Simulation summary

1. ScGa3Al2N6 in P-4m2, neutral Ga-on-Al antisite, 48-atom cell, from the pure elements: DFT-HSE06 (remark: doubtful: it includes the strain energy of another functional's geometry) defect formation energy 1.84 eV
2. barium thorium copper selenide Ba2ThCu2Se5 in No. 12: HSEsol computed lowest direct band-gap energy E_dir 1.619 eV
3. Hf2PSe2 in R-3m: MACE-MPA-0 (machine-learned potential) (remark: doubtful: it includes the strain energy of another functional's geometry) heat of formation -1.34 eV per atom
4. Ti-Ni-Co-Al compound TiNiCo2Al10 in No. 139: MACE-MPA-0 (machine-learned potential) volume 14.9 Å³/atom
5. Ta-Nb-W-Mo compound TaNb2W4Mo in No. 47, point defect Mo_{Ta}^{0}, 32-atom cell: DFT-r2SCAN mean outward displacement of first-shell atoms from the defect site -0.025 Å, greatest distance moved by any host atom 0.030 Å
6. AgFr2SbCl6 in No. 225, point defect O_{i}^{0}, 30-atom cell: DFT-r2SCAN greatest distance moved by any host atom 0.290 Å
7. Hf8C3N3S2 in No. 164, point defect Vac_{C}^{0} (site 2 of 2), 48-atom cell: DFT-HSE06 density of states N(E) averaged over approximately EF ± 0.4 eV 0.226 states/eV per atom
8. NbCo4Ni in F-43m, Hf substituting for Nb, 1 in 4: SevenNet-l3i5 (machine-learned potential) substitution energy E_sub -0.64 eV
9. Al8N4AsP3 in No. 8: DFT-r2SCAN mean nearest-neighbour (NN) distance of phosphorus for a coordination number of 4 2.308 Å, mean nearest-neighbour (NN) distance of arsenic for a coordination number of 4 2.358 Å
10. Co-Ga compound CoGa2 in No. 70, point defect Fe_{Co}, 1 in 12: r2SCAN+rVV10 density of states N(E) averaged over approximately EF ± 0.4 eV 0.497 states/eV per atom, near-EF spin polarization -13.08 %, total spin moment per cell 4.365 Bohr magnetons, largest atomic spin magnetic moment 2.260 Bohr magnetons
11. Ca-Pt-Zn compound CaPtZn2 in No. 160: DFT-r2SCAN volume 20.7 Å³/atom
12. La5Ir2Sb in Fmmm, neutral La vacancy (3-fold site), 32-atom cell, from the pure elements: PET-MAD-S 1.6 (machine-learned potential) defect formation energy 1.55 eV